First-principles data

When AgAuSn in R-3m, no. 166 is calculated with r2SCAN meta-GGA, the crystal density is 10.77 g/cm³, the mean NN distance is 2.780 Å, the a-axis length is 4.572 Å, the unit-cell edge length c is 21.65 Å and the d_min(Au–any atom) is 2.712 Å. When NbMo4 in Fmmm, no. 69 is calculated with r2SCAN meta-GGA, the crystal density is 9.849 g/cm³, the mean NN distance is 2.732 Å and the average distance between Nb and its 8 nearest neighbours is 2.785 Å. We ran r2SCAN meta-GGA on LuAlO3 in R3c, no. 161 and found that its crystal density is 8.295 g/cm³, its mean NN distance is 1.937 Å, its a-axis length is 5.215 Å, its unit-cell edge length c is 12.75 Å and its mean Lu-site bond distance (CN = 6) is 2.293 Å. Experiment gives LuAlO3 (perovskite, Pnma) a density of 8.3 g/cm³ (single crystal, Ce-activated). When MgIn2Se3S in P1, no. 1 is calculated with r2SCAN meta-GGA, the crystal density is 4.424 g/cm³, the mean NN distance is 2.524 Å, the a-axis length is 5.814 Å, the unit-cell edge length b is 5.853 Å, the unit-cell edge length c is 7.069 Å and the average distance between Se and its 3 nearest neighbours is 2.596 Å. When BaAlGaO4 in P1, no. 1 is calculated with DFT (PBEsol), the crystal density is 4.647 g/cm³, the mean NN distance is 1.899 Å, the a-axis length is 5.245 Å, the unit-cell edge length b is 5.286 Å, the unit-cell edge length c is 8.852 Å and the average distance between Al and its 4 nearest neighbours is 1.763 Å. We ran r2SCAN meta-GGA on TiAlSi in P3212, no. 153 and found that its crystal density is 3.743 g/cm³, its mean NN distance is 2.611 Å, its a-axis length is 4.879 Å, its unit-cell edge length c is 6.647 Å and its mean Ti-site bond distance (CN = 12) is 2.827 Å. When Zr2MgIn in I4/mmm, no. 139 is calculated with r2SCAN meta-GGA, the crystal density is 6.117 g/cm³, the mean NN distance is 3.131 Å, the a-axis length is 4.428 Å, the unit-cell edge length c is 8.904 Å and the mean Mg-site bond distance (CN = 12) is 3.137 Å. We ran r2SCAN meta-GGA on In3Al3PSb5 in P3m1 and found that its crystal density is 4.814 g/cm³, its mean NN distance is 2.644 Å, its a-axis length is 4.411 Å, its unit-cell edge length c is 21.80 Å and its mean Sb-site bond distance (CN = 4) is 2.736 Å.